Zr2Al (I4/mcm) by isotropic Eliashberg theory in r2SCAN => isotropic Eliashberg T_c (r2SCAN) 1.6 K
AgSbS2 (Fdd2, no. 43) by r2SCAN+rVV10 => DOS effective mass of electrons m_de 1.84 m_0, effective electron mass m_n* in the direction of lowest mass 0.21 m_0, maximum directional electron effective mass 1.10 m_0, interband spacing to the next-higher band at the electron band edge 0.13 eV, density of states effective mass of holes m_dh 0.35 m_0, lowest hole effective mass in any crystal direction 0.17 m_0
CdAsP (I212121, no. 24) by DFT (r2SCAN) => larger of the average electron and hole effective masses 0.57 m_0
CuNi4O5 (I4/m, no. 87) by DFT (r2SCAN) => atomic volume 9 Å^3/atom
MgTa3C4 (Pm-3m, no. 221) by isotropic Eliashberg theory in PBEsol => superconducting T_c within the isotropic approximation to Eliashberg theory 4.3 K
LiAl2B4 (Immm, no. 71) by r2SCAN with the coupling to phonons => r2SCAN Sommerfeld coefficient 2.39 mJ/(mol K²)
NaLiBe2F6 (C2/c, no. 15) by hybrid DFT (HSE06) => computed minimum vertical gap between the valence and conduction bands 10.18 eV
CsH (Pm-3m), carriers: holes by full matrix elements in PBEsol, on HSE06's bands => μ_p (full-matrix-element calculation) 140 cm²/(V s)